Calculations on monoclinic CrAg2F7 in C2/c, No. 15 with r2SCAN+U yield a volume of 12.3 Å³/atom.
With r2SCAN meta-GGA, we obtain for SrAg5Al7 in Imm2 a mean Bader basin volume (Sr) of 18.4 Å³, a mean Bader basin volume (Ag) of 22.2 Å³ and a mean Bader basin volume (Al) of 15.1 Å³.
With r2SCAN meta-GGA, we obtain for rhombohedral ZnAg4Mg2Ba in R-3m, No. 166 a states at the Fermi level per eV per atom of its element (Ba 5d) of 1.01, a states at the Fermi level per eV per atom of its element (Ag 4d) of 0.030 and a states at the Fermi level per eV per atom of its element (Zn 3d) of 0.004.
With r2SCAN shifted to the HSE06 gap, we obtain for monoclinic PdK2H2F8 in P2_1/c, No. 14 an onset of direct absorption at 1 per μm of 4.38 eV, a calculated onset above band gap of 0.14 eV, an onset of direct absorption at 10 per μm of 5.98 eV, a direct absorption at 589 nm of 0.00 per μm and an efficiency of an ideal solar cell 0.5 μm thick by direct absorption of 0.0 %.
With r2SCAN+rVV10, we obtain for tetragonal Ag2SrCsTe4 in I4mm, No. 107 a volume of 31.8 Å³/atom.
Calculations on orthorhombic Ti7MnSr6Ba2O22 in Cmm2, No. 35 with r2SCAN+U yield a nearest neighbours (Ti–O) of 1.92 Å, a nearest neighbours (Mn–O) of 2.05 Å, a nearest neighbours (Sr–O) of 2.70 Å and a nearest neighbours (Ba–O) of 2.78 Å.
With r2SCAN+rVV10, we obtain for orthorhombic KRbSbF5 in Cmcm, No. 63 a shear modulus of 15.7 GPa, a Young's modulus of 39.9 GPa, a Poisson ratio of 0.27, a density of 4.17 g/cm³, a hydrostatic bulk modulus of 27.3 GPa and a universal anisotropy index of 0.82.
With r2SCAN+U, we obtain for monoclinic UCdTl2Br8 in P2/m, No. 10 a field gradient Vzz (Tl) of -7.08 ×10²¹ V/m², a field gradient's asymmetry (Tl) of 0.82, a field gradient Vzz (Cd) of -17.7 ×10²¹ V/m² and a field gradient's asymmetry (Cd) of 0.19.
With r2SCAN meta-GGA, we obtain for rhombohedral Ir12BaB6 in R-3m, No. 166 a mean Bader charge (Ba) of 1.35 e, a mean Bader charge (Ir) of -0.20 e and a mean Bader charge (B) of 0.18 e.
Calculations on monoclinic CuPd6Sb2 in C2/m, No. 12 with r2SCAN meta-GGA yield a mean interband ε2 from 800 to 2500 nm of 34.
Calculations on monoclinic Np2LaCs3Se6 in C2/m, No. 12 with r2SCAN+rVV10 yield a magnetic moment of 0.67 μB/atom.
With r2SCAN+U, we obtain for tetragonal nickel metaborate in I-42d, No. 122 an other spins edge below the valence band top of 0.22 eV and an other spins edge above the conduction band bottom of 0.17 eV.
Calculations on monoclinic Y2La2S3 in C2/m, No. 12 with r2SCAN+rVV10 yield a width of hyperbolic range of 0.00 eV and a mean interband ε2 from 800 to 2500 nm of 30.
Calculations on monoclinic CdCa5O6 in C2/m, No. 12 with r2SCAN meta-GGA yield a mean Bader charge (Ca) of 1.53 e, a mean Bader charge (Cd) of 1.16 e and a mean Bader charge (O) of -1.47 e.
Calculations on Y4Rh7Sb6 in Im-3m with r2SCAN meta-GGA yield a field gradient Vzz (Y) of 12.4 ×10²¹ V/m², a field gradient's asymmetry (Y) of 0.00, a field gradient Vzz (Sb) of 9.42 ×10²¹ V/m², a field gradient's asymmetry (Sb) of 0.00, a quadrupole coupling size (Sb) of 124 MHz and a highest NQR line (Sb) of 37.1 MHz.
With r2SCAN+U, we obtain for Pb2VOF6 in C2/c a mean Bader basin volume (Pb) of 20.8 Å³, a mean Bader basin volume (V) of 7.2 Å³, a mean Bader basin volume (O) of 16.6 Å³ and a mean Bader basin volume (F) of 13.6 Å³.